{"formula": "cubic AlSb(110) on a half-Heusler NbFeSb(110) substrate", "xc": "r2SCAN+rVV10", "work of separation [J/m²]": 2.42, "shortest distance across [Å]": 2.53, "interface dipole [eV]": -0.168}
{"formula": "R-3m RbHoO2(0001) on 6H SiC(0001)B", "xc": "r2SCAN+rVV10", "work of separation [J/m²]": 0.582, "shortest distance across [Å]": 3.08, "interface dipole [eV]": -3.03}
{"formula": "hexagonal Zr₅Al₃C(10-10) on a hexagonal InGaO₃(0001) substrate", "xc": "r2SCAN+rVV10", "remark": "this method failed a lab check: work of separation", "work of separation [J/m²]": 3.34}
{"formula": "hexagonal Ti₂AlC(0001) on an orthorhombic MoO₃(100) substrate", "xc": "r2SCAN+rVV10", "remark": "this method failed a lab check: work of separation", "work of separation [J/m²]": 4.98}
{"formula": "Ga(010)/Y₂O₃(110) interface", "xc": "r2SCAN+rVV10", "remark": "this method failed a lab check: a work of adhesion's change between two substrates", "work of separation [J/m²]": 1.00, "work of adhesion (at most twice the metal's surface energy) [J/m²]": 0.999, "contact angle [degrees]": 104}
{"formula": "cubic CaS(100) on a PbFCl-type LaSF(001) substrate, coincidence cell 2", "xc": "r2SCAN+rVV10", "work of separation [J/m²]": 0.333, "shortest distance across [Å]": 3.05, "interface dipole [eV]": -0.447}
{"formula": "hexagonal CdSe(10-10) on a cubic PbS(100) substrate, coincidence cell 2", "xc": "r2SCAN+rVV10", "work of separation [J/m²]": 0.393, "shortest distance across [Å]": 2.63, "interface dipole [eV]": 1.02}
{"formula": "tetragonal Sr₂TiO₄(001) on a hexagonal WSe₂(0001) substrate", "xc": "r2SCAN+rVV10", "work of separation [J/m²]": 0.421, "shortest distance across [Å]": 3.29, "interface dipole [eV]": -0.459}
{"formula": "body-centered tetragonal In(101) on a NiAs-type RhTe(10-10) substrate, coincidence cell 2", "xc": "r2SCAN+rVV10", "work of separation [J/m²]": 1.29, "shortest distance across [Å]": 2.68, "contact potential [eV]": -0.787}
{"formula": "β-Ba₂TiO₄(001) on a cubic BaO(100) substrate", "xc": "r2SCAN+rVV10", "work of separation [J/m²]": 0.630, "shortest distance across [Å]": 2.61, "interface dipole [eV]": -0.0856}
{"formula": "rhombohedral Bi(0001) on a cubic ScPt₃(110) substrate", "xc": "r2SCAN+rVV10", "work of separation [J/m²]": 2.50, "shortest distance across [Å]": 2.78, "contact potential [eV]": -0.671}
{"formula": "cubic BAs(110) on a SiO₂(001) (I-42d) substrate", "xc": "r2SCAN+rVV10", "work of separation [J/m²]": 0.744, "shortest distance across [Å]": 1.44, "interface dipole [eV]": 0.108}
{"formula": "trigonal Pr₂O₃(0001) on a tetragonal BaTiO₃(100) substrate", "xc": "r2SCAN+rVV10", "work of separation [J/m²]": 1.62, "shortest distance across [Å]": 1.79, "interface dipole [eV]": -0.650}
{"formula": "Pb(111)/Ta₂C(01−11) interface", "xc": "r2SCAN+rVV10", "work of separation [J/m²]": 1.73, "work of adhesion (at most twice the metal's surface energy) [J/m²]": 0.931, "contact angle [degrees]": 0, "spacing [Å]": 2.47}
{"formula": "monoclinic NdNbO₄(010) on a monoclinic HfSe₃(101) substrate", "xc": "r2SCAN+rVV10", "work of separation [J/m²]": 0.515, "shortest distance across [Å]": 2.29, "interface dipole [eV]": -0.711}
{"formula": "trigonal PtSe₂(0001) on a cubic Rb₂Se(111) substrate", "xc": "r2SCAN+rVV10", "remark": "this method failed a lab check: work of separation", "work of separation [J/m²]": 0.263}
{"formula": "fcc Pd(110) on an orthorhombic YFeO₃(001) substrate", "xc": "r2SCAN+rVV10", "remark": "this method failed a lab check: work of separation", "work of separation [J/m²]": 1.96}
{"formula": "cubic AlSb(110) on a tetragonal InGaSb₂(112) [zincblende (110)] substrate", "xc": "r2SCAN+rVV10", "work of separation [J/m²]": 1.35, "shortest distance across [Å]": 2.66, "interface dipole [eV]": 0.0719}
{"formula": "Rh(111) on KBr(001) (rock salt structure)", "xc": "r2SCAN+rVV10", "remark": "this method failed a lab check: a work of adhesion's change between two substrates", "work of separation [J/m²]": 0.590, "work of adhesion (at most twice the metal's surface energy) [J/m²]": 0.585, "contact angle [degrees]": 141}
{"formula": "trigonal Ag₂F(10-10) on a L21 Co₂FeAl(100) substrate", "xc": "r2SCAN+rVV10", "work of separation [J/m²]": 2.80, "shortest distance across [Å]": 1.81, "contact potential [eV]": 1.11}
{"formula": "I-42d AgGaSe2(101) on C2/m AlWO4(20-1)", "xc": "r2SCAN+rVV10", "work of separation [J/m²]": 0.737, "shortest distance across [Å]": 1.98, "interface dipole [eV]": -0.0269}
{"formula": "tetragonal CoSn₂(110) on an α-W(110) substrate", "xc": "r2SCAN+rVV10", "work of separation [J/m²]": 3.39, "shortest distance across [Å]": 2.44, "contact potential [eV]": -0.565}
{"formula": "W(110)/C-terminated W₂C(110) interface", "xc": "r2SCAN+rVV10", "work of separation [J/m²]": 4.45, "work of adhesion (at most twice the metal's surface energy) [J/m²]": 4.45, "contact angle [degrees]": 82.1, "spacing [Å]": 1.45}
{"formula": "P63/mmc MoTe2(0001) on Pnma SrCO3(001)", "xc": "r2SCAN+rVV10", "work of separation [J/m²]": 0.307, "shortest distance across [Å]": 3.31, "interface dipole [eV]": 0.450}